DFT results

W₄SSe₇ [Pm, monoclinic] by HSE06@PBE → theoretical Eg (direct) 1.543 eV
SnSiC₂ [P6₃mc, hexagonal] by GW (G0W0@PBE) → theoretical Eg (direct) 2.843 eV
Li₃BiO₄ [Pmn2₁, orthorhombic] by HSEsol → theoretical Eg (direct) 2.824 eV
Pb₂HfZrO₆ [P4/mmm, tetragonal] by HSE → theoretical Eg (direct) 3.485 eV
ScAl₅N₆ [R3, rhombohedral] by HSE → theoretical Eg (direct) 5.255 eV
hafnium zirconate [Pc, monoclinic], -1.5% biaxial strain in the (001) plane by WC → theoretical Eg (direct) 4.174 eV
GeSi₂N₄ [P2₁/m, monoclinic], +1% uniaxial strain along [001] by GFN1-xTB (tight binding) → theoretical Eg (direct) 3.792 eV
silver lanthanum double tungstate [C2/m, monoclinic], -3% biaxial strain in the (001) plane by HSE06@PBE → theoretical Eg (direct) 4.759 eV
ScGaAl₂N₄ [Pm, monoclinic], +4.5% biaxial strain in the (010) plane, other dimensions held by HSE → theoretical Eg (direct) 3.904 eV
HfZr₂TiO₈ [P4̄m2, tetragonal] by GW (G0W0@PBEsol) → theoretical Eg (direct) 3.966 eV
Cd₂Mg₆S₅Se₃ [P3m1, trigonal] by HSE06@PBE → theoretical Eg (direct) 2.279 eV
Zn₄TeSSe₂ [P3m1, trigonal] by HSE06@PBE → theoretical Eg (direct) 1.200 eV
InGaS₂ [P6̄m2, hexagonal], at 1 GPa by HSE → theoretical Eg (direct) 1.960 eV
NaLaZr2O6 [P4/mmm] by GGA-PBE → theoretical Eg (direct) 3.365 eV
Cd2SeTe [P-4m2] by RPBE+D3+SOC → theoretical Eg (direct) 0.365 eV
CdBe₃F₈ [C2/m, monoclinic] by GGA-PBEsol → theoretical Eg (direct) 5.194 eV